## isolated In atom on bare Si(100) with tilted surface dimers in p(2×2) order, unreacted adsorbed state
DFT (PBEsol) results
remark: the same calculation in r2SCAN+rVV10 missed its lab check
E_bind vs. free atom (> 0 if bound): 2.89 eV

## Re_1 on monolayer MoTe2, unreacted adsorbed state
rev-vdW-DF2 results
remark: the same calculation in r2SCAN+rVV10 missed its lab check; an atom lies within the surface
E_bind vs. free atom (> 0 if bound): 4.76 eV